First-principles data

Compound; Functional; Result
a Σ3(112) grain boundary in Mo with S for its roomy atom, in a 2-fold cell; PET-MAD (a learned potential); "E_seg per defect -0.86 eV; excess volume ΔV/A 0.541 Å"
Ru (31-40) grain boundary with O segregated to interstitial sites 1 and 2; r2SCAN; "E_seg per defect -1.65 eV; grain boundary energy 0.67 J/m^2; excess volume ΔV/A 0.661 Å"
a Σ11(113) grain boundary in Cu with S for its tight atom; r2SCAN; "E_seg per defect -0.25 eV; excess volume ΔV/A 1.66 Å"